Formula	Space group	System	Method	net magnetic moment of the vacancy supercell relative to the pristine supercell [Bohr magnetons]
hexagonal indium titanium nitride (InTi3N2)	P6_3/mmc, #194	neutral In-site vacancy	r2SCAN	0.00
monoclinic lutetium manganese silicide (LuMnSi2)	C2/m, #12	neutral Mn-site vacancy	r2SCAN	2.46
Ta2NiPt3	Pmm2	neutral Ni vacancy	r2SCAN	0.00
tetragonal lead zirconium oxide (PbZrO4)	I4_1/a, #88	neutral O-site vacancy	r2SCAN	0.00
trigonal CaAs2O6	P-31m, #162	neutral O-site vacancy	HSE06	0.00
triclinic cadmium metasilicate	P-1, #2	neutral O-site vacancy	r2SCAN	0.00
NaCa3Mn6O16	Cm	neutral O vacancy	r2SCAN	2
monoclinic europium(III) molybdate	C2/c, #15	neutral Mo-site vacancy	r²SCAN+U	-2
tetragonal Zn2SnSiP4	I-4, #82	neutral Zn-site vacancy	r2SCAN	1.55
trigonal lithium hafnium nitride (LiHf2N3)	P-3m1, #164	neutral N-site vacancy	r2SCAN	0.00
LiScZr11O23	P1	neutral Zr vacancy	r2SCAN	0.00
rhombohedral thallium strontium selenide (Tl2SrSe2)	R-3m, #166	neutral Se-site vacancy	r2SCAN	0.00
cubic mercury indium selenide	Fd-3m, #227	neutral In-site vacancy	r²SCAN+rVV10	0.00
tetragonal Ag22Cu8TiTa8MoTe40	P-4, #81	neutral Cu-site vacancy	r2SCAN	0.00
cubic cadmium beryllium telluride (Cd3BeTe4)	P-43m, #215	neutral Te-site vacancy	r²SCAN+rVV10	0.00
ZrNiGe half-Heusler	-	neutral Ni-site vacancy	r2SCAN	0.00